r2SCAN meta-GGA gives tetragonal Cu<sub>12</sub>ZnAl<sub>2</sub>GeS<sub>16</sub> (I-42m) a rigidity modulus of 27 GPa and a Young's modulus of 73 GPa. r2SCAN meta-GGA gives cubic Ti-V-W compound TiV<sub>2</sub>W (Fm-3m) an average volume per atom of 15 Å³ per atom. r2SCAN+rVV10 predicts that orthorhombic dysprosium scandium selenide (DyScSe<sub>3</sub>) (Pnma) (remark: 4f moments left out) has a net magnetization of 0.0 Bohr magnetons per atom. r2SCAN meta-GGA predicts that a (103) slab of tetragonal calcium nickel copper phosphide (CaNiCuP<sub>2</sub>) (I-4m2) (spin-paired calculation) has a surface energy γ of 0.8 J/m². r2SCAN meta-GGA gives tetragonal copper telluride (Cu<sub>5</sub>Te<sub>4</sub>) (P4mm) a calculated density of 7.10 g/cm3, an energy relative to the most stable decomposition products of 20 meV atom⁻¹, an E<sub>coh</sub> per atom of 3.24 eV atom⁻¹ and a density of states at the Fermi energy of 0.43 per eV per atom. r2SCAN+rVV10 gives monoclinic mercury zinc gold oxide (Hg<sub>3</sub>ZnAu<sub>8</sub>O<sub>16</sub>) (C2) a theoretical bandgap of 1.4 eV. r2SCAN+U predicts that α-titanium monoxide has a calculated density of 4.77 g/cm3. Experimentally, TiO (C2/m) has a density of 4.93 g/cm³ (α, monoclinic, theoretical density). phonons alone in r2SCAN, at 300 K gives rhombohedral hafnium zirconium carbide (HfZrC<sub>2</sub>) (R-3m) an electronic mean free path ℓ at T = 300 K calculated with r²SCAN of 22.0 nm. phonons at Γ and the response to a field (r2SCAN+rVV10) gives orthorhombic Sb<sub>2</sub>TeSe<sub>2</sub> (Pnma) (temperature: 600, bands: hse06, carriers: electrons, doping: 19) an AMSET input static dielectric constant ε<sub>0</sub> of 107.5 and an effective energy of the polar optical phonons of 17 meV. r2SCAN meta-GGA gives the (100) surface of Bi2O3 (P-421c) a surface energy γ of 0.4 J/m². r2SCAN+U gives orthorhombic iron orthoniobate (P2<sub>1</sub>2<sub>1</sub>2<sub>1</sub>) a calculated density of 5.35 g/cm3. r2SCAN meta-GGA gives cubic lutetium carbide (LuC) (Fm-3m) an average volume per atom of 15 Å³ per atom.